DFT results

## rhombohedral SrHfSb2 (R-3m, No. 166), Sb-site Se, sublattice concentration 1/14
LDA results
remark: doubtful: it includes the strain energy of another functional's geometry
substitution energy: -1.50 eV

## trigonal ScAlSe3 (P3m1, No. 156), Al-site Cd, sublattice concentration 1/7
LAK results
remark: doubtful: it includes the strain energy of another functional's geometry
substitution energy: 0.91 eV

## Ta2O5 (Pmmn)
r2SCAN results
formation energy: -3.07 eV/atom
experiment: Ta2O5 (β, orthorhombic): formation enthalpy = -2047.3 kJ/mol

## monoclinic InSn(010) surface (C2/m, No. 12), slab thickness = 11.5 Å
PBEsol results
work function: 3.96 eV

## WCu (P4/mmm), (110) surface, 7.5 Å film
PET-OMAD-S (machine-learned potential) results
surface energy: 2.62 J/m2

## SnSb2Te4, neutral antisite Te on the Sn sublattice in a sheet, simulation box of 28 atoms
optB88-vdW results
work function: 4.63 eV

## orthorhombic ThFeB4 (Cmmm, No. 65)
r2SCAN results
density: 8.575 g/cm³
mean distance to the nearest neighbour: 2.009 Å
lattice constant a: 7.394 Å
lattice constant b: 9.516 Å
lattice constant c: 3.646 Å
mean distance from Fe to its 11 nearest neighbours: 2.369 Å

## Pb2Si (Imm2), (010) surface, 20.8 Å film
MS2 results
remark: doubtful: the cells may differ in a second way, such as a distortion that only some of them made, so their differences needn't come from the stated change
work function: 3.93 eV